compound	symmetry	functional	E_f [eV/atom]
ordered Cd0.75Zn0.25Se0.5Te0.5	Cm, #8	PET-OMat-S (machine-learned potential)	-0.53